According to DFT (PBEsol), CaNi2Ga [P63/mmc] has a N(E) within ~0.2 eV of EF of 0.625 states/eV per atom.
According to rMS-RPBEl, the (11-20) surface of NbTi2SiC4 [P3m1] (8.1 Å film) has a N(E) within ~0.2 eV of EF of 0.318 states/eV per atom.
At the WC level, the (010) surface of NbW [Cmmm] (9.1 Å film) shows a N(E) within ~0.2 eV of EF of 0.866 states/eV per atom.
According to DFT-LDA, the (100) surface of Cu8Se [I4/mmm] (3.9 Å film) (remark: doubtful) has a N(E) within ~0.2 eV of EF of 0.257 states/eV per atom.
At the rMS-RPBEl level, monoclinic WP4 [C2/c] shows a N(E) within ~0.2 eV of EF of 0.093 states/eV per atom.
At the r2SCAN meta-GGA level, a (100)-oriented surface of tetragonal SrAu2Ag2 [I4/mmm] (t_film = 4.1 Å) (remark: doubtful) shows a N(E) within ~0.2 eV of EF of 0.236 states/eV per atom.
At the HSE06 hybrid DFT level, cubic ZrAu2Ga [Fm-3m] (remark: doubtful) shows a N(E) within ~0.2 eV of EF of 0.285 states/eV per atom and an avg. Fermi velocity vF of 8.632 10⁵ m/s.
At the HSEsol level, a (010)-oriented surface of monoclinic Sc4BBrCl4 [C2/m] (t_film = 5.3 Å) shows a N(E) within ~0.2 eV of EF of 0.300 states/eV per atom.